Computed values

TaNbCN in R3m, #160, neutral Ta-on-Nb antisite defect (TaNb), 28-atom cell / GGA-PBEsol / density of electronic states g(E) within roughly 0.4 eV on either side of the Fermi level 0.307 states/eV per atom
B2 PdCu in Pm-3m, Co substituting for Cu, 1 in 16 / GGA-PBEsol / a-axis lattice constant 2.961 Å / mean distance between the dopant and its 8 nearest neighbours 2.548 Å / atomic volume change ΔΩ/Ω<sub>0</sub> -0.127 %
1T-PtSSe, two-dimensional structure, 2 layers / r²SCAN (remark: doubtful) / IP 5.96 eV
SnGeSi in P3m1, #156 / r²SCAN / a-axis lattice constant 4.165 Å / c-axis lattice parameter 10.25 Å